Calculated properties

Formula	Symmetry	System	Method	Remark	ΔEad(COOH) − ΔEad(HCOO) from D4-corrected HSE06 [eV]	HCOO adsorption energy (HSE06+D4) [eV]
tetragonal Ag3Cu4	No. 139	(001) surface	the study of adsorption in HSE06+D4 (starting from r2SCAN's structures)	on one of two sides that nearly tie	0.97	-1.05